DFT results

compound	symmetry	system	theory	remark	result
Ag5Cu2Al7	P-6m2	-	vdW-DF3-opt1	-	density of states N(E) averaged over approximately E_F ± 0.4 eV 0.275 states/eV per atom
Au8CuGe2	C2/m	neutral Cu antisite on the Ge site, relative to the pure elements, supercell of 33 atoms	WC	doubtful: it includes the strain energy of another functional's geometry	formation energy E_f 0.1 eV
In5Te2Se2S	R3m	-	SevenNet-l3i5 (machine-learned potential)	without LO-TO splitting	ω_max(Γ) 132 cm^-1
CeNi2Si2	I4/mmm	neutral vacancy on the Si sublattice, supercell size: 25 atoms	PBEsol	-	density of states N(E) averaged over approximately E_F ± 0.4 eV 1.817 states/eV per atom
V3W3Cr2 (0 1 0) surface	Immm	6.4 Å slab	GAM	-	E_vac − E_F 4.7 eV
NiRhF6	P312	-	HLE17	-	highest spin moment of any atom 1.727 μB
Pb6CdTe7	I4/mmm	Pb-site Ga (site 2 of 3), 1/12 substitution	r2SCAN+rVV10	-	energy of substitution 1.1 eV
CaLaTi2O6	R32	neutral Ca antisite on the La site, supercell size: 40 atoms	HSE06	-	density of states N(E) averaged over approximately E_F ± 0.4 eV 0.211 states/eV per atom
Ti5Nb5Mo2	C2/m	neutral Ti antisite on the Nb site (next to 4 Nb and 10 Ti), supercell size: 36 atoms	PBEsol	-	density of states N(E) averaged over approximately E_F ± 0.4 eV 1.461 states/eV per atom
YCuF6	R-3	Cu-site Ag, 1/4 substitution	r2SCAN	-	cell parameter a 5.201 Å; unit-cell edge length c 14.42 Å; ⟨d⟩ from the doped site to its 6 NNs 2.054 Å; lattice volume change on a per-atom basis 2.507 %
La3Rh2In3	P31m	neutral La antisite on the In site, supercell size: 24 atoms	PBEsol	-	density of states N(E) averaged over approximately E_F ± 0.4 eV 0.736 states/eV per atom
Cs4RhO4	I4/m	N substituting for O, 1 in 16	SevenNet-0+D3(BJ) (machine-learned potential)	not the ground state	energy of substitution 3.8 eV
NbMoN	P4/nmm	neutral vacancy on the Mo sublattice, supercell size: 24 atoms	r2SCAN	-	greatest distance moved by any host atom 0.050 Å
Sn2PtS2Se4	P3m1	As substituting for S (next to 3 Pt), 1 in 8	HSE06	doubtful: it includes the strain energy of another functional's geometry	energy of substitution 0.6 eV
La2S3	C2/m	-	HSE06	-	shortest interatomic distance 2.839 Å
Y4RhNi	C2/c	(001) surface, 7.6 Å film	HSE06	-	calculated bandgap energy 0.0 eV